DFT results

r2SCAN meta-GGA predicts that orthorhombic Sr2Ag3Ga in Fmmm, No. 69 has a spectral width of the hyperbolic regime of 0.00 eV and an interband ε_2 averaged over 800–2500 nm of 28. r2SCAN meta-GGA predicts that monoclinic Ba3Zn2Ga3 in C2/m, No. 12 has a spectral width of the hyperbolic regime of 0.00 eV and an interband ε_2 averaged over 800–2500 nm of 33. r2SCAN meta-GGA gives rhombohedral LaNi2Ir in R3m, No. 160 a spectral width of the hyperbolic regime of 0.00 eV and an interband ε_2 averaged over 800–2500 nm of 36. r2SCAN meta-GGA predicts that orthorhombic PdAu2Zn6 in Immm, No. 71 has a spectral width of the hyperbolic regime of 0.00 eV and an interband ε_2 averaged over 800–2500 nm of 39. r2SCAN meta-GGA predicts that orthorhombic Mg3PtIn in Pmmn, No. 59 has a spectral width of the hyperbolic regime of 0.00 eV and an interband ε_2 averaged over 800–2500 nm of 33. r2SCAN meta-GGA predicts that La8RhAg2 in C2/m has a spectral width of the hyperbolic regime of 0.00 eV and an interband ε_2 averaged over 800–2500 nm of 50. r2SCAN meta-GGA gives tetragonal VRh2Pd in P4/mmm, No. 123 a spectral width of the hyperbolic regime of 0.00 eV and an interband ε_2 averaged over 800–2500 nm of 70. r²SCAN+rVV10 predicts that Sr2GaBi4 in I4/mmm has a spectral width of the hyperbolic regime of 0.22 eV and an interband ε_2 averaged over 800–2500 nm of 27. r2SCAN meta-GGA gives orthorhombic Sc2HfRh in Cmcm, No. 63 a spectral width of the hyperbolic regime of 0.00 eV and an interband ε_2 averaged over 800–2500 nm of 38. r2SCAN meta-GGA predicts that rhombohedral InCrSe2 in R3m, No. 160 has a spectral width of the hyperbolic regime of 0.00 eV and an interband ε_2 averaged over 800–2500 nm of 6.9. r²SCAN+rVV10 gives orthorhombic CaIn2SnBi2 in Pmc2_1, No. 26 a spectral width of the hyperbolic regime of 0.00 eV and an interband ε_2 averaged over 800–2500 nm of 58. r2SCAN meta-GGA gives SrIr2GeSi in P4/nmm a spectral width of the hyperbolic regime of 0.00 eV and an interband ε_2 averaged over 800–2500 nm of 37.